Computed values

With r2SCAN+rVV10, we obtain for TlAlOS (space group #29) an atomic volume of 19.9 Å3/atom. With r2SCAN, we obtain for Ca₃Zn₃Te₂O₁₂ garnet a Zn quadrupolar coupling constant CQ (absolute value) of 5.55 MHz, a position of the highest-frequency peak in the zinc NQR spectrum of 1.67 MHz, a Vzz at the Te nucleus of -0.115 ×10²¹ V/m², a ηQ(Te) of 0.00, a Vzz at the O nucleus of 11.1 ×10²¹ V/m² and a ηQ(O) of 0.35. Calculations on La₇SbAs₅ (space group #63) with r2SCAN+rVV10 yield a mean atoms-in-molecules (AIM) basin volume for La of 25.5 Å³, a mean atoms-in-molecules (AIM) basin volume for Sb of 48.4 Å³ and a mean atoms-in-molecules (AIM) basin volume for As of 35.5 Å³. Calculations on K3NpCl7 (space group Cm) with r2SCAN+U yield a net magnetization of 0.27 μB/atom. Calculations on Ta6NbW (space group Cmmm) with r2SCAN yield a shear modulus of 65.5 GPa, a Young's modulus E of 178 GPa, a Poisson ratio of 0.36, a density ρ of 16 g/cm³, a B of 210 GPa and an A^U of 0.00. Calculations on Cs₂HfTe₃O₁₂ (space group #166) with r2SCAN yield a CBM effective mass of 0.43 m_e. With r2SCAN, we obtain for PdPb2 (space group I4/mcm) a reflectivity at 450 nm of 61 %, a reflectivity at 550 nm of 65 %, a reflectivity at 633 nm of 69 % and a reflectivity at 650 nm of 70 %. Calculations on Zr₂CuGa₃ (space group #69) with r2SCAN yield a real part of the dielectric function at 633 nm of 5.2 and an imaginary permittivity ε″ at 633 nm of 19. With r2SCAN+rVV10, we obtain for CsK₂Na₃Br₆ (space group #12) a CBM effective mass of 0.37 m_e. Calculations on AgCu₃Cr₈Se₁₆ (space group #160) with HSE06 yield a computed Eg of 0.00 eV. Calculations on Hf₄NbN₅ (space group #87) with r2SCAN yield a Vzz at the Hf nucleus of -3.75 ×10²¹ V/m², a ηQ(Hf) of 0.82, a Hf quadrupolar coupling constant CQ (absolute value) of 306 MHz, a position of the highest-frequency peak in the hafnium NQR spectrum of 60.8 MHz, a Vzz at the Nb nucleus of -0.27 ×10²¹ V/m² and a ηQ(Nb) of 0.00. Calculations on YPd₃Zn₂ (space group #191) with r2SCAN yield a free-carrier plasma frequency of 4.84 eV, a vF,rms of 6.06 ×10⁵ m/s, a ρ0 × λ of 14.1 ×10⁻¹⁶ Ω m², a lowest free-carrier plasma energy of 3.62 eV, an ωp,max of 6.64 eV and a product of resistivity and electron mean free path along the most favourable axis of 8.72 ×10⁻¹⁶ Ω m². With r2SCAN, we obtain for Ca₃Ce₂UN₆ (space group #12) a DOS(EF) of 0.58 per eV per atom. With r2SCAN, we obtain for La8PdZn2 (space group C2/m) a bulk modulus B of 37 GPa. Calculations on FeZrBr₇ (space group #7) with r2SCAN+U+rVV10 yield a Vzz at the Fe nucleus of -4.81 ×10²¹ V/m², a ηQ(Fe) of 0.90, a Vzz at the Zr nucleus of 4.47 ×10²¹ V/m², a ηQ(Zr) of 0.50, a Zr quadrupolar coupling constant CQ (absolute value) of 19.0 MHz and a position of the highest-frequency peak in the zirconium NQR spectrum of 5.47 MHz. Calculations on SrCePuN₃ (space group #11) with r2SCAN yield a VB effective density of states at 300 K of 5.8e+20 cm⁻³, an energy separation to the next valence band of the same spin of 0.00 eV and an energy separation between the spin-up and spin-down valence-band maxima of 1.38 eV.